r2SCAN+rVV10 gives Ca2PdSb [Cmcm] (no spin) a theoretical bandgap energy of 0.0 eV.
r2SCAN+rVV10 gives AgPbI3 [P21/m] a cell volume per atom of 39 Å^3/atom.
r2SCAN+rVV10 predicts that Sn2P2S6 [P1] has a density ρ of 3.34 g/cm³ and a cohesive energy (E_coh) of 3.66 eV atom⁻¹. As measured, Sn2P2S6 (monoclinic, first modification) has a density of 3.55 g/cm³ (X-ray density).
HSE06 predicts that Rb3Ag3P2 [R-3m] has a theoretical bandgap energy of 2.0 eV.
r²SCAN gives fluorite HfO2 a density ρ of 10.86 g/cm³, a ΔE vs. competing phases of 78 meV atom⁻¹ and a cohesive energy (E_coh) of 7.77 eV atom⁻¹. In the lab, it shows a density of 10.3 g/cm³ (fluorite, high-temperature phase). In the lab, HfO2 (phase not stated) shows a cohesive energy of 7.98 eV per atom (atomization enthalpy at 298 K, from measured heats, thermochemical cycle).
LDA against the same mixture predicts that PbBe(OH)4 [P21] (compare: mixture) has a LDA energy relative to the mixture of competing phases of 45 meV atom⁻¹.
r2SCAN+rVV10 predicts that Ra2BiI [I41/amd] has a density ρ of 6.58 g/cm³, a ΔE vs. competing phases of 7 meV atom⁻¹ and a cohesive energy (E_coh) of 3.30 eV atom⁻¹.
r2SCAN+U gives KMnScF6 [P4/nmm] (remark: the magnetic order is undecided) a net magnetic moment μ of 0.6 μB/atom.
r2SCAN+U+rVV10 gives MnAs2O6 [P-31m] a cell volume per atom of 10 Å^3/atom.
the RPA on formation and cohesion (on PBEsol's orbitals) gives RbAlF4 [P-62m] an E_f (RPA) of -3.55 eV atom⁻¹ and a RPA cohesive energy of 4.61 eV atom⁻¹.
r2SCAN+U+rVV10 gives K2LiMoCl6 [R3] a ΔEf of -1.8 eV atom⁻¹.
r2SCAN+U gives RaLaCoMnO6 [P-1] a ΔEf of -2.5 eV atom⁻¹.
PBE predicts that Y2MgPt2 [P4/mbm] has a ΔEf of -1.0 eV atom⁻¹.
HSE06+D3 predicts that LaYO2I2 [Pmma] has a net magnetic moment μ of 0.0 μB/atom.
r²SCAN predicts that MnBe4Si [F-43m] has a net magnetic moment μ of 0.0 μB/atom.
PBE predicts that Li11O2Br7 [I4/mmm] has a ΔEf of -1.6 eV atom⁻¹.
r²SCAN predicts that BiReO4 [Cmcm] has a net magnetic moment μ of 0.0 μB/atom.
r2SCAN+rVV10 gives RbGdZnSe3 [Cmcm] a ΔEf of -1.6 eV atom⁻¹.
PBE gives FePdCu [Imm2] a theoretical bandgap energy of 0.0 eV.
r²SCAN gives Cr2NbWO8 [Cmmm] a ΔEf of -2.5 eV atom⁻¹.
r2SCAN+U gives Tl3FeF6 [Fm-3m] a cell volume per atom of 19 Å^3/atom.
r²SCAN gives Li2AgCuO4 [P2/c] (spin-restricted) a cell volume per atom of 10 Å^3/atom.
HSEsol predicts that BaAl2Se4 [Cccm] has a ΔEf of -1.5 eV atom⁻¹.
PBE predicts that Mn2Ga [P6/mmm] has a ΔEf of 0.0 eV atom⁻¹.